Simulation summary

O vacancy in amorphous HfO2 stack with TiN(001) electrodes and 5.2 extra O per nm², N = 8.6×10¹³ cm⁻², 2.1 Å from the electrode's outermost plane at interface 1, site with 1 Hf and 1 Ti bonds / r2SCAN (remark: one site in one model) / number of Bader electrons that the electrode gains from the defect: 0.78 / shortest distance across the vacancy, Ti-Hf: 4.53 Å